- AlMe2Cl adsorbed on chlorinated monoclinic HfO2(-111), with 2.3 terminal Cl and 6.9 bridging Cl per nm², coverage 0.76 per nm², intact: ωB97M-V//r2SCAN+rVV10 (remark: not checked against measurements; counts from the monomer, though the vapour can be largely dimers) binding energy to the surface (negative if bound) -0.83 eV
- slab of Si(110) whose top-layer atoms are each capped with one H, etch step (*Si)(*SiH)2SiH + HF(g) + NH3(g) → (*Si)(*SiH)2SiF + H2(g) + NH3(g) (HF replacing H, with NH3 as the proton's relay), simulation box with 1.25 nm² in-plane area: transition-state theory on HSE06-D3(BJ)//r2SCAN+rVV10 with a CCSD(T) cluster correction (remark: r2SCAN+rVV10 missed its lab check on barriers) log₁₀ of the surface reaction rate constant k (s⁻¹) from the adsorbed state at 25 °C -7.7, log₁₀ of the surface reaction rate constant k (s⁻¹) from the adsorbed state at 250 °C 0.2, log₁₀ of the surface reaction rate constant k (s⁻¹) from the adsorbed state at 600 °C 4.4
- the aqueous cleavage of the Si-Si bond of Si(OH)3-SiH3 (a cluster model of silicon) by two HF, 3 further explicit waters, etchant at 1 mol/L, its parts already together, associative path: DLPNO-CCSD(T)/CBS//B3LYP-D4 plus ωB97M-V/SMD solvation (remark: this method missed its lab check) Δ‡G at 25 °C (greatest increase from the reactants or any preceding local minimum) 88.3 kJ/mol, per-bond log10 TST rate (rate in s⁻¹) for 1 M preassociated etchant at T = 25 °C -2.7
- hydroxylated monoclinic ZrO2(-111) with 4.5 bridging OH nm⁻², HfI4 adsorbed, 1.33 nm² of surface per supercell: transition-state theory on r2SCAN+rVV10 (remark: not checked against measurements; includes a rearrangement of the surface) Arrhenius activation energy of molecular desorption at 250 °C 3.19 eV, log₁₀ of the Arrhenius prefactor for desorption of the intact molecule, in s⁻¹, at 250 °C 17.8, log10(k_des/s⁻¹) for molecular desorption at 150 °C -20.2, log10(k_des/s⁻¹) for molecular desorption at 250 °C -12.9, log10(k_des/s⁻¹) for molecular desorption at 350 °C -8.0, log10(k_des/s⁻¹) for molecular desorption at 450 °C -4.4
- bare Cu(111) surface, reaction HfCp(NMe2)3 → Hf(C5H5)(NMe2)2* + NMe2* (HfCp(NMe2)3 = (cyclopentadienyl)tris(dimethylamido)hafnium) at a full inhibitor layer of acetic acid (bound by AcOH → C2H3O2* + ½ H2; 6.7 per nm²), less one molecule per cell,, 1.48 nm² of surface per supercell: r2SCAN+rVV10 (remark: not checked against measurements; a surface atom is drawn up, over an unknown barrier; from a constrained structure, not a true saddle; the inhibitors move aside, over an unknown barrier) energy of the transition state with respect to the separated reactants 0.52 eV, activation barrier from the adsorbed state 1.27 eV, change in transition-state energy on inhibition, inhibited minus uninhibited, most favourable site on each surface 1.29 eV
- NTa2 [P-3m1], randomly distributed substitutional H on N sites, 36% of N sites, equivalent to 12.1 per 100 total lattice sites: DFT (PBEsol) (remark: a cell changed shape, which a film might not allow) d_min(H–H) 2.71 Å, shortest H–N distance 2.82 Å, shortest H–Ta distance 1.96 Å, d_min(N–N) 2.94 Å, shortest N–Ta distance 2.08 Å, d_min(Ta–Ta) 2.73 Å
- Si2W [I4/mmm], C11b-type, [100] tensile loading, transverse and shear stresses relaxed: RPBE (remark: the same calculation in r2SCAN missed its lab check; in r2SCAN an instability sets in before the peak) ideal tensile strength σ_ideal at the first Cauchy stress maximum 33.5 GPa
- β-CSi, C-site H (H_C), charge +3, defect conc. 1E20 cm-3, w/o free-carrier scattering: r2SCAN + T-matrix and Boltzmann transport (remark: this method missed its lab check on dopants that give free carriers; the defect's scattering is probably a little low; rough, as an atom is too loosely held to be harmonic) average rate of phonon scattering by defects at 2 THz 1.9 ns⁻¹, average rate of phonon scattering by defects at 3 THz 18 ns⁻¹, average rate of phonon scattering by defects at 4 THz 200 ns⁻¹, average rate of phonon scattering by defects at 6 THz 190 ns⁻¹, average rate of phonon scattering by defects at 8 THz 110 ns⁻¹, average rate of phonon scattering by defects at 12 THz 100 ns⁻¹
- bare hexagonal La2O3(0001) surface, C atom (in C6H18HfN3; bonded to 3 H and N; one of 6 alike) of the adsorbed product of the step Hf(NMe2)4 → Hf(NMe2)3* + NMe2*, θ = 0.83 nm⁻²: PBEsol ΔSCF on r2SCAN+rVV10 geometries (remark: not checked against measurements; the product may have lower forms; a little less sure, as it converged slowly) C 1s core-level shift with respect to C bound to 3 H and N in gas-phase Hf(NMe2)4 -1.38 eV
- a single Cl adatom on bare α-Al2O3(0001): rev-vdW-DF2 (remark: not checked against measurements) atomic adsorption energy with respect to the isolated atom (negative means binding) -2.053 eV
- aqueous-phase HF attack that cleaves the Hf–O bond of the Hf-silicate model cluster HfF3-OSi(OH)3, pathway with the entering group first bound to the metal, at 1 M etchant with 3 more explicit waters: PBE0-D3(BJ)/SMD//B3LYP-D4 (remark: this method missed its lab check; the change with temperature is unreliable; the metal has fewer neighbors than in many solids, so may react far more easily than its film; the metal may hold too few waters; ωB97M-V's barriers on metals are below measured ones; forms with a further bridge, which can be much lower, were left out) per-bond log10 TST rate (rate in s⁻¹) for 1 M etchant at T = 80 °C 6.6
- surface reaction CH2NH* → CHNH* + H* on the Si-terminated MnP-type RhSi(011) surface (axes b < a < c): rev-vdW-DF2 length of the breaking C-H bond in the transition state 1.51 Å, magnitude of the imaginary frequency at the transition state in the rigid-slab approximation 937 cm^-1, net QTAIM charge on the adsorbate in the transition state -1.03 e, ZPE(TS) − ZPE(reactant state) -0.15 eV
- α-cristobalite SiO2(101) with 4.9 single silanols per nm², surface O atom (bonded to H and Si, and to La of the adsorbate; level with the adsorbate-free surface's top heavy atom) beside the adsorbed product of the step La-O-H* + Hf(NMe2)4 → La-O-Hf(NMe2)3* + HNMe2 (earlier: LaCp3 binds at O-H and loses Cp as CpH, then H2O replaces the grafted group's Cp with OH, releasing CpH (twice)), coverage 0.61 per nm²: r2SCAN on r2SCAN+rVV10 geometries (remark: the product may have lower forms) ground-state Bader charge of O -1.48 e, QTAIM charge of O in the presence of the core hole, including the hole's charge -0.89 e
- P at the Ir/TiN coincidence phase boundary with (111) planes facing each other and N-terminated TiN, one solute per 1.02 nm² of interface, lattice-matched at 16:13 surface cells with a 13.9° twist, mismatch strain of 0.8% and 0.8% taken up by TiN: RPBE (remark: the same calculation in r2SCAN missed its lab check; an idealized interface, with no sites tried inside the TiN) Rice-Wang embrittlement energy per solute atom, signed negative for embrittlers and positive for cohesion enhancers, solute ending up on the Ir fracture surface -0.30 eV
- gaseous AuI2, name: gold diiodide: B2GP-PLYP-D3(BJ)//ωB97X-D3(BJ) (remark: not checked against measurements) vertical ionization potential 8.89 eV
- gaseous Rh(EtCp)(SiH3)2: ωB97X-D3(BJ) (remark: a species has a lower, rearranged form) permanent dipole moment 4.29 D
- reaction [Hg(NH3)5]²⁺ + NH3 ⇌ [Hg(NH3)6]²⁺ in aqueous solution: ωB97M-V/SMD//B3LYP-D4 with no outer waters (remark: this method missed its lab check; the method's mean absolute error on like measurements is 8.1 log units) log10 of the complex formation constant at 25 °C -2.3, standard Gibbs free energy change for the reaction at 25 °C 13.0 kJ/mol
- bare Mo(110) surface, inhibitor layer of butyl(dimethylamino)dimethylsilane (bound by SiMe2(nBu)(NMe2) → SiC8H20N* + ½ H2), lateral cell area 1.54 nm², 0.7 molecules per square nanometre: r2SCAN+rVV10 average Si-Mo distance in the surface bonds 3.18 Å, average C-Mo distance in the surface bonds 2.39 Å, average N-Mo distance in the surface bonds 2.38 Å, mean Bader charge summed over the atoms of a molecule's largest adsorbed fragment -0.68 e, change in the surface-normal dipole moment per cell compared with the uninhibited surface, positive if its positive end is on the vacuum side 0.91 e Å
- gas-phase LaCl3(NH3) fragmenting into LaCl2(NH3) and atomic chlorine: ωB97M-V//ωB97X-D3(BJ) (remark: not checked against measurements) bond dissociation energy at 0 K 5.67 eV
- the gas-phase reaction SiH4 → SiH2 + H2: r2SCAN+rVV10//PBE0-D3(BJ) (remark: the same calculation in ωB97M-V missed its lab check on main-group barriers; the saddle lies below the separated products) one-step enthalpy of activation, 298 K 218.5 kJ/mol
- gaseous YCl2(SMe), name: dichloro(methanethiolato)yttrium: ωB97M-V without VV10//ωB97X-D3(BJ) (remark: not checked against measurements) α_iso (static, electronic) 15.1 Å³
- Ca-Ge co-doped wurtzite AlN with 8.33% Ca and 8.33% Ge on the cation sites, zero pressure, one Al40Ca4Ge4N48 SQS: DFT-LDA (remark: the same calculation in r2SCAN+rVV10 missed its lab check) thickness coupling coefficient kt² 7.8 %
- amorphous ZrO2/amorphous Al2O3 heterostructure, O vacancy (charge +1; spin moment 1 μB; 1.7 Å into the amorphous ZrO2 from the interface; nearest its centre are O at 1.4 Å, Al at 1.6 Å and O at 1.7 Å) in a stack: PBEsol on HSE06 geometries (remark: atoms' shifts narrowly missed their lab check; one small model of the interface; includes a wider rearrangement of the stack; the carrier is trapped on other atoms nearby) initial-state Zr 3d binding energy shift due to the defect, for a single atom 2.9 Å from the defect centre 0.19 eV, initial-state O 1s binding energy shift due to the defect, for a single atom 3.0 Å from the defect centre 0.11 eV, initial-state O 1s binding energy shift due to the defect, for a single atom 3.1 Å from the defect centre 0.21 eV, initial-state O 1s binding energy shift due to the defect, for a single atom 3.2 Å from the defect centre 0.11 eV, initial-state O 1s binding energy shift due to the defect, for a single atom 3.3 Å from the defect centre 0.27 eV, initial-state O 1s binding energy shift due to the defect, for a single atom 3.5 Å from the defect centre 0.14 eV
- the reaction Ru(acac)3* → Ru(CH3C(O)CHC(CH2)O)(acac)2* + H* on Ru(0001) precovered with 12.6 Si per nm², 1.59 nm² cell, acac: acetylacetonate: harmonic transition-state theory on r2SCAN+rVV10//rev-vdW-DF2 (remark: the same calculation in rev-vdW-DF2 missed its lab check on clean surfaces' barriers; the surface itself rearranges; an adsorbed state may be short-lived; the layer has a lower arrangement that the search missed; the barrier may be far too high, as the path may not begin at the reactant's lowest pose; the layer rearranges into a lower form than its reference; the search may have missed a lower arrangement of the layer; only an estimate, as no saddle converged; may be too fast, as any rise to the separated fragments isn't counted) log10 k_f(200 °C) in s⁻¹ 12.4, log10 k_f(300 °C) in s⁻¹ 12.1, log10 k_f(400 °C) in s⁻¹ 11.9
- amorphous InGaO_x (In/Ga = 3/1), Ga atom (with a share of the trapped electrons; neighbours O at 1.84, 1.90 and 1.99 Å; nearest metal In at 2.82 Å; 1.6 Å from the defect) at an O vacancy holding one H (charge -1; as H on metal; the missing O was bonded to 4 In; nearest metals Ga at 1.6 Å, In at 2.2 Å, In at 2.3 Å, In at 2.6 Å and In at 3.7 Å): r2SCAN meta-GGA (remark: a learned potential made the glass; it may ionize in a larger cell; metals trap two of the electrons, and in HSE06 such forms are almost never as stable as charge +1) sphere-projected s population difference for the same atom (defective minus defect-free) 0.11
- vacancy-compensated Mg-doped Pca2₁ ZrO2, Mg on 3.12% of cation sites and vacancies on 1.56% of O sites, (001)-oriented film, ε = 0% (biaxial), one Zr31MgO63 special quasirandom structure, monodomain, x1 along the long cell axis, x3 along P referenced to fluorite: r2SCAN+rVV10 (remark: not checked against measurements) C44 81 GPa, C55 80 GPa, C66 115 GPa
- NH2/NH-terminated β-Si3N4(0001) (6.0 NH2/nm², 6.0 NH/nm²), etch step (*N)2SiF2 + HCOOH(g) → (*N)SiF2(OCHO) + *NH (HCOOH breaking the Si-N back bond; once the site has reacted with 1 HF; the site also has a dative bond to *NH2), simulation box with 1.50 nm² in-plane area: RPBE//r2SCAN+rVV10 (remark: not checked against measurements; other bonds change too) relative energy of the product (separated reactants = 0) -0.18 eV, reaction energy from separated reactants to product at the most favorable site found -0.53 eV
- O-deficient, Y-doped monoclinic Hf0.5Zr0.5O2 (P21/c), 6.25% of cation sites holding Y and 1.56% of O sites empty for charge neutrality, coherent with the (001) plane of the polar phase at 0% biaxial strain, in its own most stable orientation, one SQS supercell (Hf15Zr15Y2O63): HSE06 on r2SCAN+rVV10 geometries (remark: not checked against measurements) film energy relative to the polar orthorhombic phase (Pca2_1) film -44.3 meV per formula unit
- HfZrO4 [Cmmm], B on O's site, on the 4j site with 2 Hf + 1 Zr neighbours at a mean 2.10 Å: DD-RSH-CAM charge-state transition level (3+/3−) referenced to the VBM 5.00 eV, charge-state transition level (3+/3−) under the CBM 1.45 eV
- wurtzite AlN, N-site C (C_N), uncharged, spin magnetic moment 1 μ_B: HSE06 hybrid DFT (remark: from a small supercell, whose images affect the defect strongly) C self-force constant along the softest principal axis 13.4 eV/Å², middle eigenvalue of the on-site force-constant matrix of C 17.0 eV/Å², on-site spring constant k_max of carbon in the direction of greatest stiffness 21.2 eV/Å²
- eta-Ni3Ti, relaxed using the r2SCAN functional: DFT (PBEsol) specific Sharvin conductance, (0001) plane 0.211 ×10¹⁵ S/m², specific Sharvin conductance, (10-10) plane 0.138 ×10¹⁵ S/m², specific Sharvin conductance, (11-20) plane 0.138 ×10¹⁵ S/m², specific Sharvin conductance, (10-11) plane 0.156 ×10¹⁵ S/m²
- zinc-blende-type Ga0.75Sc0.25N alloyed with Lu at a cation fraction of 2.08%, zero pressure, one Ga35Sc12LuN48 SQS: r2SCAN+rVV10 (remark: not checked against measurements) unit-cell dimension a 4.596 Å